| formula | space group | case | method | remark | result |
|---|---|---|---|---|---|
| monoclinic NaMoO3F | P21/m | - | HSE06@PBE | - | theoretical minimum vertical band gap 5.118 eV |
| A15 Ti3Ir | - | Zn_Ti, x_Zn = 8.33% | DFT-r2SCAN | - | a 4.978 Å; average bond length at the dopant site (14 nearest neighbors) 2.879 Å; change in cell volume per atom -1.109 % |
| rhombohedral InNiF6 | R-3 | Pb_In, substitution level 1/4 | vdW-DF2 | doubtful: the moment doesn't fit the electron count, so bands are partly filled on this k-mesh | cell spin magnetic moment 4.145 μB; highest spin moment of any atom 1.154 μB |
| cubic YPo | Fm-3m | - | DFT-r2SCAN | - | DOS near EF (about ±0.2 eV) 0.648 states/eV per atom; avg. Fermi velocity vF 7.216 10⁵ m/s |
| orthorhombic CaPtAl(100) surface | Pnma | slab thickness = 7.1 Å | WC | doubtful: it includes the strain energy of another functional's geometry | surface energy per unit area 1.5 J/m^2 |
| WRuNi2 | I-4m2 | - | PET-OMat-S (machine-learned potential) | - | lowest zone-center optical phonon frequency (negative if imaginary) 141.6 cm-1 |
| tetragonal Be2Nb3 | P4/mbm | vanadium dopant on a niobium site (12-fold site), substitution level 1/18 | MACE-MPA-0 (machine-learned potential) | - | substitution energy E_sub 0.2 eV |
| orthorhombic Au6Mg5Cu3 | Amm2 | - | PET-MAD-S 1.6 (machine-learned potential) | - | formation energy from the elements -0.3 eV atom⁻¹ |
| hexagonal NaBrF2 | P63/mmc | I_Br, substitution level 1/8 | HLE17 | - | theoretical largest energy gap near the Fermi level 1.673 eV; theoretical HOMO-LUMO gap 1.673 eV |
| hexagonal Nb4AuSiC2 | P-6m2 | - | MACE-MPA-0 (machine-learned potential) | - | average volume per atom 15 Å³/atom |
| trigonal CaGeSeO6 | P312 | - | DFT-HSE06 | - | a 4.858 Å; c lattice constant 5.094 Å; mass density 4.588 g/cm^3; average nearest-neighbor distance ⟨dNN⟩ 1.865 Å; minimum distance between any two atoms 1.789 Å |
| orthorhombic TaFeCo2As2 | Pmc21 | - | SevenNet-l3i5 (machine-learned potential) | - | average volume per atom 13 Å³/atom |